## TiPd5Ag2 [I4/mmm]
r2SCAN results
C11: 217 GPa
C12: 126 GPa
C13: 138 GPa
C33: 201 GPa
C44: 81.1 GPa
C66: 76.9 GPa

## AgAl6Ba [#123]
r2SCAN results
remark: metallic, and in good metals electrons carry most of the heat
Wiedemann–Franz electronic thermal conductivity at room temperature: 36 W m-1 K-1
K/G: 1.74
longitudinal speed of sound: 5.35 km s⁻¹
shear sound velocity: 3.05 km s⁻¹
mean sound velocity v_m: 3.39 km s⁻¹
θ_D: 363 K
κ_L,min: 0.82 W m-1 K-1

## Al3C3Cr2V4 [#15]
r2SCAN results
N(E_F): 0.44 per eV per atom

## Cu2SF [R-3m]
r2SCAN results
magnitude of the S quadrupole coupling constant: 17.7 MHz
highest zero-field quadrupole resonance frequency of the S nuclei: 8.86 MHz
V_zz at the F nucleus: 14.4 ×10²¹ V/m²
F quadrupolar asymmetry parameter η_Q: 0.00

## Rb2UPuSe4 [P2/m]
r2SCAN+rVV10 results
spin polarization P of the electric current: 100 %

## La2Rh4Sb3 [#64]
r2SCAN results
mean Bader effective charge Q_B of La: 1.48 e
mean Bader effective charge Q_B of Rh: -0.74 e
mean Bader effective charge Q_B of Sb: 0.00 e

## CrHgO4 [#14]
r2SCAN results
mercury 5d occupation number per atom: 9.8
mercury 5d band centre (filled states only, valence band top at zero): -4.91 eV
chromium 3d occupation number per atom: 3.9
chromium 3d band centre (filled states only, valence band top at zero): -3.89 eV
oxygen 2p occupation number per atom: 4.7
oxygen 2p band centre (filled states only, valence band top at zero): -2.59 eV

## P2S5 [#15]
r2SCAN+rVV10 results
mean Bader effective charge Q_B of P: 1.64 e
mean Bader effective charge Q_B of S: -0.66 e